Simulation summary

Q: What does r2SCAN+rVV10 give for Sm-doped tetragonal (P42/nmc) ZrO2 with Sm on 12.5% of cation sites and compensating vacancies on 3.12% of O sites (fully relaxed, single Zr28Sm4O62 SQS) (remark: the cell is held, and may deform if free)?
A: The effective polar-mode frequency is 205 1/cm.

Task: estimate the CCSD(T)//ωB97X-D3(BJ) result for the gas-phase dissociative electron attachment e⁻ + C4H2 → C2H⁻ + C2H (parent molecule: butadiyne) (remark: not checked against measurements).
Answer: 0 K thermochemical threshold energy 3.95 eV

Task: estimate the harmonic transition-state theory on r2SCAN+rVV10//rev-vdW-DF2 result for the surface reaction SiCl3CH3* → SiCl2CH3* + Cl* on the Si-terminated IrSi(011) surface (axes b < a < c) (remark: the same calculation in rev-vdW-DF2 missed its lab check on barriers; further bonds break past the saddle).
Answer: log10 of the forward rate constant in s⁻¹ at 200 °C 4.4, log10 of the forward rate constant in s⁻¹ at 300 °C 5.7, log10 of the forward rate constant in s⁻¹ at 400 °C 6.6, base-10 logarithm of the per-site reverse rate constant in s⁻¹ at 300 °C and unit coverages -9.7 and log10 of the reactive sticking probability at 300 °C -5.7

Task: estimate the scalar-relativistic PBE0 result for an isolated system of one neutral chlorine atom and one neutral lead atom (lowest state found, E(AB) − E(A) − E(B)) (remark: not checked against measurements; lacks spin-orbit coupling, which matters here).
Answer: E_int at R = 1.6 Å 12.13 eV, E_int at R = 1.8 Å 2.724 eV, E_int at R = 2 Å -1.527 eV and E_int at R = 2.2 Å -3.259 eV

Task: estimate the r2SCAN+rVV10 result for AlN:In (8.33 cat%), layered hexagonal structure with the layers fixed flat (pinned to the wurtzite polymorph's (0001) surface mesh, biaxial in-plane strain of +1%, cation disorder from a single Al44In4N48 SQS).
Answer: CN_eff(Al) 3.6, average first-shell bond length of Al 1.843 Å, CN_eff(In) 4.1, average first-shell bond length of In 2.067 Å, CN_eff(N) 3.5 and average first-shell bond length of N 1.852 Å

Task: estimate the DFT-r2SCAN result for an O vacancy near the interface of amorphous SiO2 on amorphous InGaZnO4 (model 2) (5.7 Å into the amorphous SiO2 from interface 2) (remark: one site in one model; shallow levels aren't counted).
Answer: stable charge state across the a-InGaZnO4 band gap 2 e

Q: What does harmonic transition-state theory on RPBE//rev-vdW-DF2 give for CHCHCHCHCHCHCCH* + O* → CHCHCHCHCHCHCC* + OH* on Cu(111) (remark: close to its periodic image, so may depend on the cell's size)?
A: The log₁₀(k_1/s⁻¹), forward step, per site with θ = 1 for each adsorbed reactant, T = 200 °C is 6.9, the log₁₀(k_1/s⁻¹), forward step, per site with θ = 1 for each adsorbed reactant, T = 300 °C is 8.1, the log₁₀(k_1/s⁻¹), forward step, per site with θ = 1 for each adsorbed reactant, T = 400 °C is 8.9 and the base-10 logarithm of the per-site reverse rate constant in s⁻¹ at 300 °C and unit coverages is 6.1.

Task: estimate the DFT-PBEsol result for TiO2 (rutile phase, 8-f.u. supercell, 1 Ti replaced with Hf) ((101) film coherently strained to MoO2, space group P1, axes of the ideal rutile cell, single domain at 0 K and constant strain) (remark: the same calculation in r2SCAN+rVV10 missed its lab check; for one orientation of the dopants; the cell is polar, so this may be a frozen ferroelectric's response; r2SCAN+rVV10 missed a lab check of how strain shifts anatase's soft mode; undoped rutile TiO2 comes out much too soft).
Answer: induced out-of-plane polarisation at a field of 1 MV/cm, in the softer sense 15.57 μC/cm2 and energy density ∫E dP on charging to 1 MV/cm in the softer of the two out-of-plane directions 6.69 J/cm³

Task: estimate the scalar-relativistic r2SCAN result for an isolated system of one neutral silicon atom and one neutral iridium atom (lowest state found, E_int/V_nn, with V_nn the nuclear repulsion energy) (remark: not checked against measurements).
Answer: interatomic screening function at 0.6 Å separation 0.0327, interatomic screening function at 0.7 Å separation 0.0225 and interatomic screening function at 0.8 Å separation 0.0157

Task: estimate the r2SCAN on HSE06 geometries result for a Fe dopant on a Ti site (FeTi) in rutile TiO2 in P4_2/mnm, No. 136 (charge 0, spin 2, about D2h symmetry, nucleus: Fe with 6 O at 1.87 to 2.06 Å, part of the defect and with the most spin).
Answer: integrated spin magnetization in the atom's Voronoi volume 3.379 electrons

Q: What does ωB97M-V//r2SCAN+rVV10 give for the reaction Zn(acac)2* → Zn vacancy + Zn(acac)2(g) at a top Zn atom (originally bonded to 5 F) on ZnF2 (110) surface (1.65 nm² supercell) (remark: not checked against measurements; a state may be metastable; crowded by its periodic images)?
A: The desorption energy of the volatile etch product is 2.94 eV.

Q: What does r2SCAN+rVV10 on rescaled PBEsol geometries give for the (4 3 -3) free surface of WSi2 (C11b structure, unreconstructed, vicinal to (110)) (remark: not checked against measurements)?
A: The γ_surf is 2.87 J/m^2.

Task: estimate the PBE0-D3(BJ)//ωB97X-D3(BJ) result for the gas-phase ion-pair formation e⁻ + W(NtBu)(NMe2)2 → W(NtBu)(NMe2)⁺ + NMe2⁻ + e⁻ (remark: not checked against measurements; a ground state's spin is unsure).
Answer: 0 K thermochemical threshold energy 9.62 eV

Q: What does scalar-relativistic r2SCAN give for an isolated system of one neutral neon atom and one neutral strontium atom (lowest electronic state found, unrestricted calculation)?
A: The ⟨S^2⟩ at 1.1 Å separation is 0.00, the ⟨S^2⟩ at 1.2 Å separation is 0.00, the ⟨S^2⟩ at 1.3 Å separation is 0.00, the ⟨S^2⟩ at 1.4 Å separation is 0.00, the ⟨S^2⟩ at 1.5 Å separation is 0.00 and the ⟨S^2⟩ at 1.6 Å separation is 0.00.

Q: What does LAK on r2SCAN geometries give for an In atom (bonded to 6 O; 3.86 Å from the defect) at interstitial H (charge +1; as a hydroxyl; nearest metals Zn at 2.5 Å, Zn at 2.5 Å, Zn at 2.5 Å, In at 2.6 Å and In at 2.7 Å) in amorphous In-Ga-Zn oxide (In:Ga:Zn = 2:1:2) (remark: such values missed their lab check, which had only other elements; a learned potential made the glass; the structure isn't a minimum in HSE06)?
A: The ¹¹⁵In nuclear quadrupole coupling constant (C_Q) is 345 MHz.

Task: estimate the r2SCAN + spin-orbit coupling result for GaPtSc in Pnma, No. 62 (crystal structure from r2SCAN, cell edges b, a, c in order of increasing length).
Answer: ballistic-limit conductance per cross-sectional area, current crossing the (111) plane 0.537 ×10¹⁵ S/m²

Q: What does HSE06-D3(BJ)//r2SCAN+rVV10 with a ωB97M-V cluster correction give for the reaction SiH4 → SiH3* + H* on Ge(100)-(2×1) with H-Ge-Ge-H surface dimers (one H per dimer atom) (surface cell area 1.28 nm²) (remark: not checked against measurements)?
A: The reaction energy before product desorption, relative to the separated reactants is -0.20 eV.

Task: estimate the r2SCAN+rVV10 result for an N atom (in C9H24HfN3; bonded to 2 C and Hf) of the adsorbed product of the step Hf(NEtMe)4 → Hf(NEtMe)3* + NEtMe* on bare monoclinic HfO2(-111) (coverage 0.76 per nm²) (remark: the product may have lower forms).
Answer: bond length d(N-C) 1.46 Å, bond length d(N-Hf) 2.04 Å and height relative to the topmost heavy atom of the surface before adsorption 2.9 Å

Task: estimate the rev-vdW-DF2 result for Ti(N(CH3)2)Cl adsorbed on Al-terminated γ-TiAl(110).
Answer: adsorbate Ti–Cl bond length 2.33 Å

Q: What does transition-state theory on r2SCAN+rVV10 give for (cyclopentadienyl)tris(dimethylamido)hafnium adsorbed on a full inhibitor layer of acetic acid (bound by AcOH + NH2* → C2H3O2* + NH3; 4.3 per nm²) on amorphous Si3N4 with 4.3×10¹⁴ cm⁻² NH2 and 4.3×10¹⁴ cm⁻² NH (10 Pa gas pressure, 1.16 nm² cell) (remark: not checked against measurements; one patch of a glass that a learned potential made; the slab has a lower form; with estimated vibrations)?
A: The log10 of the fractional coverage of physisorbed or chemisorbed intact molecules in equilibrium with the gas at 250 °C, not counting reactions is -7.7.

Task: estimate the PBEsol at r2SCAN's lattice result for a C interstitial defect (C_i) in alpha-quartz SiO2 in P3_221, No. 154 (charge -1, C1 symmetry, local vibrational mode: the highest of 2, mainly a stretch of O-C) (remark: its lab check passed, but had no case like this).
Answer: harmonic frequency 1315 1/cm

Task: estimate the PBEsol + dilute-defect thermodynamics result for a Ta-site vacancy (VTa) in TaAl3 in I4/mmm, No. 139 (tetragonal D0_22-ordered, space group I4/mmm (No. 139)) (remark: the same calculation in r2SCAN missed its lab check on diffusion in compounds).
Answer: E_f^eff (300 °C, stoichiometric) 1.29 eV, Arrhenius formation energy at 300 °C in Al-rich material (0.2 at.% excess Al) 0.00 eV and Arrhenius formation energy at 300 °C in Ta-rich material (0.2 at.% excess Ta) 2.26 eV

Task: estimate the transition-state theory on r2SCAN+rVV10 result for HfCl4 adsorbed on a full inhibitor layer of acetic acid (bound by AcOH + OH* → C2H3O2* + H2O; 3.4 per nm²) on a-WO3 with 4.1 OH/nm² (W native oxide model) (surface cell area 1.46 nm²) (remark: not checked against measurements; one patch of a glass that a learned potential made; with estimated vibrations).
Answer: Arrhenius E_des for intact molecular desorption at 250 °C 1.39 eV, log10 of the desorption prefactor of the molecularly adsorbed species in s⁻¹ at 250 °C 18.3, log10(k_des/s⁻¹) for molecular desorption at 150 °C 1.7, log10(k_des/s⁻¹) for molecular desorption at 250 °C 4.9 and log10(k_des/s⁻¹) for molecular desorption at 350 °C 7.0

Q: What does DFT-r2SCAN give for an O atom (bonded to 2 Ga and 1 Zn; 3.38 Å from the defect) at an O vacancy holding two H (charge +2; as one H on metal and a hydroxyl; the missing O was bonded to 2 In and 1 Zn; nearest metals In at 2.0 Å, Zn at 2.5 Å, Zn at 2.8 Å, Zn at 3.7 Å and Ga at 4.0 Å) in amorphous InGaZnO4 of low density (4.75 g/cm³) (remark: not checked against measurements; a learned potential made the glass; includes a lasting rearrangement of the glass; without the cell's charged background, about 0.2 eV higher per unit of positive charge; with the core hole its sign may differ)?
A: The O 1s binding energy shift in the initial-state approximation, relative to the O mean in the pristine film is 0.39 eV and the O 1s BE shift (initial state only, same atom, defective minus pristine) is -0.14 eV.